When the (10$\bar{1}$0) face of Ca$_3$Ag$_3$P$_2$As (space group P$\bar{6}$2m, #189) (12.1 Å film) is calculated with LDA (remark: doubtful: it includes the strain energy of another functional's geometry), the surface energy is 1.2 J/m².

We ran LDA on a neutral Mo-on-W antisite (site 1 of 2) in a sheet of W2MoS6 (27-atom cell) and found that its geometric thickness (center to center of the outermost atoms) is 3.113 Å, its avg. 1NN radial relaxation around the defect (+ outward, − inward) is -0.002 Å and its largest host-atom relaxation distance is 0.004 Å.

We ran LDA on GeSi2N4 (space group R3m) and found that its lattice parameter a is 5.543 Å and its lattice parameter c is 13.65 Å.

When Al2PbGeI2 (space group P3m1) is calculated with LDA, the D(E) averaged from about 0.2 eV below to about 0.2 eV above E$_F$ is 0.284 states/eV per atom.

We ran PBEsol on $\mathrm{Zn_{Al}}$ (site 2 of 2) in In$_3$Al$_2$PAs$_4$ (space group Cm, #8) (1 in 6) and found that its calculated widest band gap in the vicinity of the Fermi level is 0.430 eV and its calculated electronic gap between occupied and empty levels is 0.000 eV.

We ran PBE on the (1 1 0) face of cadmium monoxide (CdO) (space group Fm$\bar{3}$m, #225) (10.1 Å film) and found that its avg. NN distance r$_{NN}$ is 2.307 Å, its film thickness (nucleus to nucleus) is 8.269 Å and its minimum atomic pair distance r$_{min}$ is 2.275 Å.

When the (1 0 0) face of Pt$_2$InAs (space group Pmn2$_1$, #31) (3.7 Å film) is calculated with LDA, the surface energy is 1.0 J/m².

We ran HSE06@PBE on the (11-20) surface of GaAlN2 (space group R3m) (7.9 Å film) and found that its calculated bandgap energy is 3.0 eV.